{"formula": "Ir6TiHfSc4", "sg": "C2/m, monoclinic", "case": "+1% biaxial strain in the (100) plane, other dimensions held", "xc": "HSEsol", "electronic density of states near the Fermi level (within about 0.4 eV) [states/eV per atom]": 0.257, "strain energy [meV per atom]": 5.074, "avg. in-plane stress (+ = tension) [GPa]": 4.880}